Simulation summary

crystal & space group & method & calculated band gap [eV] \\
\hline
CdCu2S2Se2Si & Fmm2, no. 42 & GW (G0W0@r2SCAN) & 1.4 \\